Simulation summary

formula; symmetry; system; theory; remark; result
HfWCo2Si2; Pmc21; (010) surface, 21.2 Å film; LDA; doubtful: it includes the strain energy of another functional's geometry; surface energy γ 3.25 J m-2
(1 0 0)-oriented monoclinic Pt₃Au₂Cu surface; C2/m; 17.0 Å film; PBEsol; -; surface energy γ 1.88 J m-2
monoclinic Nb₂Cr₂CN; P2₁/m; neutral V_Cr center (next to 1 C), 24-atom cell, from the pure elements; r2SCAN; -; formation enthalpy 3.10 eV
cubic Sr₂TaTiO₆; Fm3̄m; -; SevenNet-0 (machine-learned potential); -; bulk modulus B 163 GPa
tetragonal AlBP₂; P4̄m2; -; r²SCAN+D3(BJ); -; calculated band gap 0.90 eV
hexagonal LaYH₆O₆; P6̄; neutral Oᵢ center, 28-atom cell, from the pure elements; rVV10; doubtful: it includes the strain energy of another functional's geometry; formation enthalpy 0.42 eV
orthorhombic SnSi₃CGe₃; Amm2; -; MACE-MPA-0 (machine-learned potential); -; average volume per atom 20.1 Å^3/atom
(1 0 0)-oriented beta-SrSi₂ surface; I4₁/amd; 8.8 Å film; r2SCAN; doubtful: it includes the strain energy of another functional's geometry; surface energy γ 0.87 J m-2
InN; -; (112̄0)-cut slab, about 7 Å thick, with Al for the outermost In; PBEsol; -; "average nearest-neighbour interatomic distance 1.897 Å; vertical height h between the lowest and highest atoms 4.597 Å; substituent–host nearest-neighbor distance in the film 1.807 Å"
HfTi3CN; Amm2; Zr substituting for Hf, 1 in 4; PBEsol; -; substitution energy 0.15 eV
(0 0 1)-oriented rocksalt SrO surface; -; 7.8 Å film; PBEsol; doubtful: it includes the strain energy of another functional's geometry; surface energy γ 0.61 J m-2
cubic Mg₂AgZn; Fm3̄m; neutral Zn_Mg center, 32-atom cell; PBE+D3(BJ); -; N(E) within ~0.4 eV of EF 0.281 states/eV per atom